First-principles data

Si atom jump along Si(1+)–O–Si(4+) (across 17, θ(Si–O–Si) = 139°) in Si(111)/SiO$_2$ interface model A
functional: HSE06 hybrid DFT
formation energy with the atom's chemical potential taken in crystalline Si: 3.47 eV
net energy change on hopping: 0.752 eV
migration energy barrier: 1.31 eV